Simulation summary

We ran r2SCAN+rVV10//rev-vdW-DF2 on the reaction AlH2Cl* → AlHCl* + H* on Al-terminated Ni2Al3(10-11) (remark: the same calculation in rev-vdW-DF2 missed its lab check) and found that its activation energy from the adsorbed reactant is 0.38 eV and its transition-state energy relative to the gas-phase reactant is -2.10 eV.
When the reaction Ti(CH3)Cl3* → TiCl3* + CH3* on Al-terminated Al3Ti(110) precovered with 10.7 C per nm² (1.4 nm² cell) is calculated with rev-vdW-DF2 (remark: this method missed its lab check on clean surfaces' barriers; the surface itself rearranges; the layer rearranges into a lower form than its reference; an adsorbed state may be short-lived; it may split as it lands; the layer has a lower arrangement that the search missed; counts from the reactant's rearranged layer; the top may be too high, as its layer is in a higher form than the reactant's; may include a further rebuilding of the surface), the activation energy from the adsorbed reactant is 0.60 eV.
We ran r2SCAN+rVV10//rev-vdW-DF2 on the H-transfer step from adsorbed N(CH3)2 to the Pt(111) surface, N(CH3)2* → CH3NCH2* + H* (remark: the same calculation in rev-vdW-DF2 missed its lab check) and found that its activation energy from the adsorbed reactant is 0.45 eV.
We ran r2SCAN+rVV10//rev-vdW-DF2 on cleavage of hydrogen from surface-bound CHOH, with HCO and H both staying adsorbed, on NiAl(100) terminated by aluminum (remark: the same calculation in rev-vdW-DF2 missed its lab check) and found that its activation energy from the adsorbed reactant is 0.60 eV.
We ran optB88-vdW//rev-vdW-DF2 on the reaction Ta(CH3)3Cl2* → Ta(CH2)(CH3)2Cl2* + H* on Al-terminated Al3Ta(110) precovered with 3.6 CH3CH(CH2)CH3 per nm² (1.4 nm² cell) (remark: the same calculation in rev-vdW-DF2 missed its lab check on clean surfaces' barriers; the layer rearranges into a higher form than its reference, and a lower one may exist) and found that its activation energy from the adsorbed reactant is 1.65 eV and its transition-state energy relative to the gas-phase reactant is 0.96 eV.
When AlH(CH3)2* → Al(CH3)2* + H* on Al/Ir-terminated IrAl(110) with 2.9 preadsorbed CH2CHCH2 per nm² (cell cross-section 1.02 nm^2) is calculated with rev-vdW-DF2 (remark: this method missed its lab check on clean surfaces' barriers; an earlier saddle may be higher), the activation energy from the adsorbed reactant is 1.23 eV, the Ea,rev (from separately adsorbed products) is 1.30 eV and the transition-state energy relative to the gas-phase reactant is -1.62 eV.
We ran optB88-vdW//rev-vdW-DF2 on the reaction SiH3N(CH3)2* → N(CH3)2* + SiH3* on Si-terminated CoSi2(111) precovered with 3.6 N(CH3)2 per nm² (cell cross-section 1.12 nm^2) (remark: the same calculation in rev-vdW-DF2 missed its lab check on clean surfaces' barriers; the barrier may be too high, as the path starts above the reactants' lowest state; the layer rearranges into a higher form than its reference, and a lower one may exist; the path may rise further; a lower path may have been missed; only an estimate, as no saddle converged) and found that its activation energy from the adsorbed reactant is 1.71 eV and its transition-state energy relative to the gas-phase reactant is 1.11 eV.
When the reaction Ir(CO)2* → Ir(CO)* + CO* on Ir(100) is calculated with RPBE//rev-vdW-DF2 (remark: DFT didn't follow the whole path), the activation energy from the adsorbed reactant is 0.19 eV.